compound & case & theory & remark & ¹⁷O C_Q [MHz] \\
\hline
non-crystalline In–Ga–Zn oxide with [In]:[Ga]:[Zn] = 1:4:1 & O atom (bonded to 1 In and 2 Ga at 1.81 to 2.04 Å), quenched sample no. 5, free of defects & r²SCAN with semicore states & such values missed their lab check; a learned potential made the glass & 4.33 \\